{"formula": "trigonal BeZnO2", "sg": "P3m1", "case": "(11-20) face, 5.9 Å slab", "xc": "SevenNet-l3i5 (machine-learned potential)", "specific surface energy [J/m2]": 0.46}
{"formula": "trigonal MnTiAsSb", "sg": "P3m1", "case": "(11-20) face, 3.7 Å slab", "xc": "PBEsol", "remark": "doubtful: it includes the strain energy of another functional's geometry", "specific surface energy [J/m2]": 0.98}
{"formula": "insoluble anhydrite (anhydrous calcium sulfate)", "case": "(001) face, 14.0 Å slab", "xc": "r²SCAN", "specific surface energy [J/m2]": 0.43}
{"formula": "orthorhombic SnSi2CGe2", "sg": "Imm2", "case": "(010) face, 5.8 Å slab", "xc": "PET-OMAD-S (machine-learned potential)", "specific surface energy [J/m2]": 1.08}
{"formula": "trigonal InGaBAs3", "sg": "P3m1", "case": "(11-20) face, 7.9 Å slab", "xc": "LDA", "remark": "doubtful: it includes the strain energy of another functional's geometry", "specific surface energy [J/m2]": 0.51}
{"formula": "orthorhombic ZrTi2N3", "sg": "Immm", "case": "(010) face, 8.8 Å slab", "xc": "PBE", "specific surface energy [J/m2]": 1.27}
{"formula": "L12 ZnPt3", "case": "(111) face, 6.8 Å slab", "xc": "PBE", "specific surface energy [J/m2]": 1.40}
{"formula": "tetragonal In2AlSb3", "sg": "I-4m2", "case": "(100) face, 6.8 Å slab", "xc": "PBE+D3", "remark": "doubtful: it includes the strain energy of another functional's geometry", "specific surface energy [J/m2]": 0.58}
{"formula": "monoclinic Pt2AgCu4Al3", "sg": "Cm", "case": "(010) face, 6.3 Å slab", "xc": "PBE", "specific surface energy [J/m2]": 1.19}
{"formula": "rhombohedral TlSbPBr", "sg": "R3m", "case": "(11-20) face, 6.0 Å slab", "xc": "PBEsol", "specific surface energy [J/m2]": 0.28}
{"formula": "AgBiAsI", "sg": "P3m1", "case": "(11-20) surface, 6.4 Å film", "xc": "PET-OMat-S (machine-learned potential)", "specific surface energy [J/m2]": 0.26}
{"formula": "Al2Se3", "sg": "Cc", "case": "(010) surface, 6.7 Å film", "xc": "r²SCAN", "specific surface energy [J/m2]": 0.12}